{"formula": "monoclinic Mg2CdSe3", "sg": "Cc, No. 9", "case": "point defect Al_Mg, site 4a: 0 0.08 0", "xc": "DD-RSH-CAM", "transition level above valence band (+1/0) [eV]": 3.62, "transition level below conduction band (+1/0) [eV]": 0.05}
{"formula": "HfZrO4", "sg": "Cmmm", "case": "As on Zr's site", "xc": "r²SCAN with HSE06 band edges", "transition level above valence band (+1/-1) [eV]": 2.69, "transition level below conduction band (+1/-1) [eV]": 2.61}
{"formula": "monoclinic Zr5Ti7O24", "sg": "Pc, No. 7", "case": "point defect Ti_i", "xc": "DFT-HSE06", "transition level above valence band (+4/+2) [eV]": 3.58, "transition level below conduction band (+4/+2) [eV]": 1.26, "transition level above valence band (+2/+1) [eV]": 4.01, "transition level below conduction band (+2/+1) [eV]": 0.83}
{"formula": "Ba2CaTeO6", "sg": "Fm-3m", "case": "Sb on Te's site", "xc": "DFT-HSE06", "transition level above valence band (+1/0) [eV]": 0.63, "transition level below conduction band (+1/0) [eV]": 4.59, "transition level above valence band (0/-1) [eV]": 0.68, "transition level below conduction band (0/-1) [eV]": 4.54}
{"formula": "spinel ZnIn2O4", "sg": "Fd-3m", "case": "Zn vacancy", "xc": "DFT-HSE06", "transition level above valence band (-1/-2) [eV]": 1.23, "transition level below conduction band (-1/-2) [eV]": 1.72}
{"formula": "orthorhombic SrZn2O3", "sg": "Immm, No. 71", "case": "point defect Al_Zn", "xc": "DD-RSH-CAM", "transition level above valence band (+1/0) [eV]": 4.37, "transition level below conduction band (+1/0) [eV]": 0.01}
{"formula": "trigonal AgScSe2", "sg": "P-3m1, No. 164", "case": "point defect Ag_Sc", "xc": "r²SCAN with HSE06 band edges", "remark": "further charges may be stable", "transition level above valence band (0/-2) [eV]": 0.19, "transition level below conduction band (0/-2) [eV]": 1.33}
{"formula": "tetragonal In2AlSb3", "sg": "I-4m2, No. 119", "case": "point defect O_Sb, Wyckoff 4f, x = 0, y = 0.5, z = 0.58", "xc": "r²SCAN+rVV10 with HSE06 band edges", "transition level above valence band (+1/-1) [eV]": 0.27, "transition level below conduction band (+1/-1) [eV]": 0.67}